Computed values

(Sn_Ga + F) near the a-SiO2/a-InGaZnO4 interface (model 2), depth in a-InGaZnO4 = 3.9 Å, relative to interface 1
functional: HISS
remark: one site in one model; not checked against measurements
ΔE_pass relative to F2 molecules, EF at mid-gap of a-InGaZnO4 (negative = exothermic): -1.24 eV
reaction energy for passivating the defect with HF and liberating 1/2 H2, Fermi level at the middle of the amorphous InGaZnO4 band gap (exothermic negative): 1.80 eV

oxygen vacancy with 2 incorporated fluorine atoms near the interface of amorphous Al2O3 on amorphous InGaZnO4, depth in a-InGaZnO4 = 2.4 Å, relative to interface 1
functional: HISS
remark: one site in one model; a nearby site is lower; a lower state of another sort isn't counted; a lower structure may be missing; not checked against measurements
ΔE_pass relative to F2 molecules, EF at mid-gap of a-InGaZnO4 (negative = exothermic): -6.23 eV
passivation energy by reaction with 2 HF molecules and release of H2, negative if exothermic, Fermi level at midgap of amorphous InGaZnO4: -0.15 eV

oxygen vacancy with 2 incorporated fluorine atoms near the interface of amorphous HfO2 on amorphous InGaZn4O7, depth in a-HfO2 = 0.2 Å, relative to interface 1
functional: HISS
remark: one site in one model; the defect moves or rebonds away from this site; a lower structure may be missing; not checked against measurements
ΔE_pass relative to F2 molecules, EF at mid-gap of a-InGaZn4O7 (negative = exothermic): -3.58 eV
passivation energy by reaction with 2 HF molecules and release of H2, negative if exothermic, Fermi level at midgap of amorphous InGaZn4O7: 2.50 eV

oxygen vacancy with 2 incorporated fluorine atoms near the interface of amorphous Al2O3 on amorphous In3GaZn2O8, depth in a-Al2O3 = 0.4 Å, relative to interface 2
functional: DFT-HSE06
remark: one site in one model; a nearby site is lower; a lower state of another sort isn't counted; includes a wider rearrangement of the stack; a lower structure may be missing; not checked against measurements
ΔE_pass relative to F2 molecules, EF at mid-gap of a-In3GaZn2O8 (negative = exothermic): -5.75 eV
passivation energy by reaction with 2 HF molecules and release of H2, negative if exothermic, Fermi level at midgap of amorphous In3GaZn2O8: 0.06 eV

near-interfacial C DB (three back bonds to Si) with added F in a stack of SiO2 on {0001}-oriented 4H-SiC, 0.9 Å into the 4H-SiC from its (000-1) carbon-face interface with SiO2 (interface 2)
functional: DFT-HSE06
remark: one site in one model; the site was built around H, so may be tight; a lower structure may be missing; not checked against measurements
energy change on passivation with the atomic chemical potential set by F2 molecules and the Fermi level at the center of the 4H-SiC bandgap (negative if energy is released): -3.04 eV
passivation reaction energy (negative if exothermic) from HF, releasing 1/2 H2 (Fermi level at mid-gap of 4H-SiC): -0.13 eV